First-principles data

Formula, Symmetry, Method, HSE06 birefringence, HSE06 refractive index, experiment
HfO6Ti2, P4_2/mnm, "HSE06, on the structure from r2SCAN, of the electrons alone, at long wavelengths", 0.148, 2.307, -
SnO, Pca21, "HSE06, on the structure from r2SCAN+rVV10, of the electrons alone, at long wavelengths", 0.042, 2.448, SnO (P4/nmm): refractive index 2.78 (at 589 nm)
PdSSe, P2_12_12_1, "HSE06, on the structure from r2SCAN+rVV10, of the electrons alone, at long wavelengths", 1.103, 3.242, -
GeSi7, P-43m, "HSE06, on the structure from r2SCAN, of the electrons alone, at long wavelengths", 0.000, 3.388, -